Calculated properties

Crystal & Case & Theory & Remark & Result \\
\hline
YInCl2 & freestanding sheet, two monolayers in the same orientation, chlorine above chlorine & PBE+D3(BJ) & doubtful & electron work function 4.59 eV \\
HfSe2 & freestanding sheet, two monolayers stacked with a 180° twist, selenium above hafnium & PBE0@PBE & - & calculated VBM–CBM gap 1.86 eV \\